Computed values

PtNiGeSi [Pm], cobalt-on-platinum substitution (next to 2 Ge, 2 Ni, 2 Pt and 4 Si), 1 in 8 | DFT (PBE) | substitution energy 0.49 eV
ordered YTa0.5Nb0.5O4 [C2], fluorine-on-oxygen substitution (site 4 of 4), 1 in 16 | DFT (PBEsol) | substitution energy 0.78 eV
Zn6S5Se [P3m1], arsenic-on-sulfur substitution (site 5 of 5), 1 in 20 | MACE-MPA-0 (machine-learned potential) | substitution energy 1.95 eV
In2GaAs2Sb [P3m1], tellurium-on-arsenic substitution (next to 4 In), 1 in 8 | RPBE+D3 (remark: doubtful: it includes the strain energy of another functional's geometry) | substitution energy 0.14 eV
SnC [P63mc], In substituting for Sn (site 2 of 2), 1 in 16 | PBE+D3(BJ) (remark: doubtful: it includes the strain energy of another functional's geometry) | substitution energy 1.18 eV
SnWS3Se [P3m1], bromine-on-selenium substitution, 1 in 4 | DFT (LDA) (remark: doubtful: it includes the strain energy of another functional's geometry) | substitution energy 0.38 eV
Ge4SSe2Te [R3m], Cl substituting for Se (site 1 of 2), 1 in 8 | DFT (PBEsol) (remark: doubtful: it includes the strain energy of another functional's geometry) | substitution energy 0.38 eV
NbMo2CN2 [P3m1], phosphorus-on-carbon substitution, 1 in 4 | DFT (r2SCAN) | substitution energy 1.19 eV
silicon carbide [I-4m2], phosphorus-on-carbon substitution, under +1% of biaxial strain in the (001) plane, 1 in 16 | DFT (LDA) (remark: doubtful: it includes the strain energy of another functional's geometry) | substitution energy 1.62 eV
In7PAs6 [R3], lead-on-indium substitution (site 1 of 3), 1 in 14 | r²SCAN+rVV10 (remark: doubtful: it includes the strain energy of another functional's geometry) | substitution energy 1.47 eV
wurtzite copper iodide, manganese-on-copper substitution, 1 in 18 | DFT (PBEsol) | substitution energy 1.45 eV
cadmium zinc sulfide (Cd2ZnS3) [P3m1], gallium-on-zinc substitution, 1 in 4 | PET-OMat-S+D3(BJ) (machine-learned potential) | substitution energy 0.82 eV